Computed values

When ScSbSe2 (space group P21/m) is calculated with r²SCAN+rVV10, the formation energy from the elements is -1.21 eV/atom.
When Fe$_{3}$LaO$_{6}$ (space group C2) is calculated with r²SCAN, by a search for non-collinear orders, the total magnetic moment allowing for noncollinear order is 0.00 μB per formula unit.
When RbAu (space group P63/mmc) is calculated with HSE06, the calculated minimum direct energy gap is 2.77 eV and the calculated band gap with SOC is 2.40 eV.
When AuHfMoZr (space group P4/nmm) is calculated with r2SCAN, the volumetric mass density is 12.32 g/cm³, the E$_{coh}$ is 5.65 eV/atom and the N(E$_{F}$) is 0.725 per eV per atom.